DFT results

alpha-cristobalite SiO₂ (101) surface carrying 4.9 × 10¹⁴ single silanols/cm², band of the Si-O stretch of OH bonded to Si (one mode per cell) at the reacting site after the step La-O-H* + Hf(NMe2)4 → La-O-Hf(NMe2)3* + HNMe2 (earlier: LaCp3 binds at O-H and loses Cp as CpH, then H2O replaces the grafted group's Cp with OH, releasing CpH (twice)), lateral cell size 1.6 nm² by rev-vdW-DF2 (remark: such values missed their lab check in r2SCAN+rVV10; other bonds also changed, which the equation doesn't show; the product may have lower forms) => harmonic frequency 866 cm^-1